{"compound": "Ba2InNbO6", "space_group": "Fm-3m", "system": "neutral Ba vacancy, Ba-rich", "method": "r²SCAN", "E_form [eV]": 9.76}
{"compound": "Na4Si23", "space_group": "Pm-3n", "system": "neutral Si vacancy, site 16i at 0.18 0.18 0.18, Si-rich", "method": "r²SCAN", "E_form [eV]": 1.24}